Computed values

low-density amorphous InGaZnO$_4$ (5.53 g/cm³), O atom (bonded to 3 In and 1 Zn; 3.03 Å from the defect) at interstitial H (charge +1; as a hydroxyl; nearest metals Zn at 2.4 Å, Zn at 2.5 Å, Zn at 2.7 Å, In at 3.1 Å and Ga at 3.4 Å) by r2SCAN meta-GGA (remark: not checked against measurements; a learned potential made the glass; includes a lasting rearrangement of the glass; without the cell's charged background, about 0.2 eV higher per unit of positive charge; with the core hole its sign may differ) → initial-state O 1s core-level binding energy shift relative to the O average in the defect-free film 0.54 eV, O 1s binding energy shift in the initial-state approximation, relative to the same atom without the defect 0.27 eV